Computed values

Calculations on an atomically thin sheet of SnGeS<sub>2</sub>Se<sub>2</sub> [Cm, monoclinic] (4-layer) with r2SCAN+D3(BJ) (remark: doubtful) yield an electron affinity of 5.39 eV.
Calculations on InGa3P2As2 [R3m] with r2SCAN yield a lattice constant a of 4.002 Å and a lattice constant c of 78.99 Å.
Calculations on Sc substituting for Sn (10-fold site) in Pt2Sn3 [P63/mmc] (4.17% Sc) with r2SCAN yield a lattice constant a of 4.367 Å, a lattice constant c of 13.04 Å, a mean distance from the doped site to its 10 nearest neighbours of 3.025 Å and a change in volume per atom of -0.257 %.
With r2SCAN+SOC, we obtain for HfZr2Rh3 [Immm] (remark: doubtful: it includes the strain energy of another functional's geometry) a formation energy of -0.92 eV/atom.
With r2SCAN, we obtain for a (1 1 0) slab of HfZrAuAg [P4mm, tetragonal] (film thickness 9.8 Å) a mean distance to the nearest neighbour of 2.809 Å, a distance between the film's outermost nuclei of 7.532 Å and a shortest distance between two atoms of 2.715 Å.
Calculations on Ta<sub>4</sub>AlGe [I422, tetragonal] with PET-OMAD-S (machine-learned potential) yield a bulk modulus of 184 GPa.
With r2SCAN, we obtain for YTi<sub>6</sub>Sn<sub>4</sub> [R-3m, rhombohedral] a lattice constant a of 5.766 Å, a lattice constant c of 22.82 Å, a density of 6.454 g/cm³, a mean distance to the nearest neighbour of 2.858 Å and a shortest distance between two atoms of 2.829 Å.
Calculations on the (11-20) surface of ZnMoN2 [P63/mmc] (4.3 Å film) with SG4 yield an electron affinity of 4.04 eV.
Calculations on a (11-20) slab of ordered Ba<sub>0.5</sub>Sr<sub>0.5</sub>Te [R3m, rhombohedral] (film thickness 11.7 Å) with HISS yield a theoretical band gap of 2.79 eV.
With r2SCAN, we obtain for Ca<sub>2</sub>Hg<sub>2</sub>Zn<sub>3</sub>S<sub>7</sub> [Cm, monoclinic] a hole mass (harmonic mean over directions) of 0.586 m_e.
With LDA, we obtain for Ga substituting for Mg (site 3 of 3) in Mg5Zn3O8 [P2/m] (1 in 10) (remark: doubtful: it includes the strain energy of another functional's geometry) a substitution energy of 4.31 eV.
With r2SCAN+rVV10, we obtain for BaCuCrTeS<sub>2</sub> [P2<sub>1</sub>/m, monoclinic] a theoretical band gap of 0.46 eV.
With LDA, we obtain for Ca<sub>2</sub>Pb<sub>4</sub>Te<sub>2</sub>Se<sub>3</sub>S [Pmmm, orthorhombic] a hole mass (harmonic mean over directions) of 0.150 m_e.
Calculations on a (11-20) slab of CaCoNi<sub>2</sub>Ga<sub>4</sub> [R-3m, rhombohedral] (film thickness 10.0 Å) with HSE06 yield a work function of 4.22 eV.
With PET-OMat-S (machine-learned potential), we obtain for Se at the P position (site 5 of 7) in Ga<sub>2</sub>Al<sub>5</sub>P<sub>7</sub> [R3m, rhombohedral] (site fraction 1/21) a substitution energy of 0.11 eV.
With r2SCAN, we obtain for a neutral Sb vacancy in Ni<sub>3</sub>Sb [I4/mmm, tetragonal] (32 atoms per supercell) a mean outward shift of the defect site's first shell of neighbours of -0.070 Å and a largest shift of a host atom of 0.107 Å.
Calculations on a neutral Sn vacancy (site 1 of 3) in Sn<sub>3</sub>GeSi<sub>10</sub> [R3m, rhombohedral] (42 atoms per supercell) with HSE06 yield a theoretical gap between filled and empty levels of 0.000 eV.
Calculations on a (1 1 0) slab of VPd<sub>2</sub>Zn [P4/mmm, tetragonal] (film thickness 7.7 Å) with MS-B86bl (remark: doubtful: it includes the strain energy of another functional's geometry) yield a surface energy of 1.81 J/m2.
With HSE06, we obtain for Ta<sub>2</sub>WAu [Ama2, orthorhombic] a theoretical band gap of 0.00 eV.
With r2SCAN, we obtain for a thin (101)-oriented layer of Rh<sub>5</sub>Al (thickness ≈ 11 Å, indexed as {331} in the underlying cubic cell, Co substituted for the outermost Rh) (remark: doubtful) a work function of 4.44 eV.
Calculations on a (10-10) slab of Sc<sub>4</sub>RhPd<sub>2</sub>Au [R-3m, rhombohedral] (film thickness 4.0 Å) with PBEsol yield a density of states within about 0.2 eV of the Fermi level of 0.757 states/eV per atom.
Calculations on Zn substituting for Mn in MnAl [Pm-3m] (1 in 16) with r2SCAN yield a lattice constant a of 3.030 Å, a mean distance from the doped site to its 8 nearest neighbours of 2.653 Å and a change in volume per atom of -0.127 %.
With PBEsol, we obtain for Ni at the Si position (site 1 of 2) in 4H-SiC (Ni doping level: 25%) a theoretical gap between filled and empty levels of 0.000 eV.
Calculations on a neutral S vacancy (site 1 of 4) in Pb4SnS4Se [Cm] (30-atom cell, from the pure elements) with r2SCAN+SOC (remark: doubtful: it includes the strain energy of another functional's geometry) yield a formation energy of 2.15 eV.
With HSE06, we obtain for Ca at the Sn position in stannite-type Cu<sub>2</sub>ZnSnSe<sub>4</sub> (site fraction 1/4) (remark: doubtful) a theoretical widest gap near the Fermi level of 0.574 eV. Experiment gives undoped Cu2ZnSnSe4 (I-4) a band gap of 1.0 eV (direct).
Calculations on WVS2Se2 [Pm] with r2SCAN+D3(BJ) yield a lattice constant a of 5.602 Å, a lattice constant b of 3.238 Å and a lattice constant c of 12.61 Å.
With r2SCAN, we obtain for In at the Si position (site 2 of 2) in Pd<sub>2</sub>Si [P31m, trigonal] (site fraction 1/9) a substitution energy of 0.40 eV.
Calculations on a (10-10) slab of MnPtF<sub>6</sub> [R-3, rhombohedral] (film thickness 4.5 Å) with r2SCAN (remark: not the ground state) yield a net magnetic moment of 0.46 μB/atom.
Calculations on Fe at the vanadium position in Zr<sub>2</sub>TiVN<sub>4</sub> [R3m, rhombohedral] (site fraction 1/4) with r2SCAN yield a spin polarisation near the Fermi level of 13.56 %, a net spin moment of the cell of 8.82 μB and a largest spin moment on one atom of 3.416 μB.
With r2SCAN, we obtain for a (1 1 0) slab of AgCu<sub>6</sub> [Immm, orthorhombic] (film thickness 6.3 Å) a mean distance to the nearest neighbour of 2.510 Å, a distance between the film's outermost nuclei of 4.544 Å and a shortest distance between two atoms of 2.485 Å.
Calculations on SrAuBi<sub>2</sub> [P4/nmm, tetragonal] with MACE-MPA-0 (machine-learned potential) yield a formation energy of -0.52 eV/atom.
With PET-OMat-S (machine-learned potential), we obtain for Sr<sub>4</sub>Pd<sub>2</sub>LiCuAs<sub>4</sub> [Imm2, orthorhombic] a transverse speed of sound in a polycrystal of 2.265 km/s and an elastic Debye temperature of 261.1 K.